At the mBEEF level, barium strontium rhodium oxide (BaSrRh2O6) in P3m1, No. 156 shows a formation energy of -1.90 eV per atom.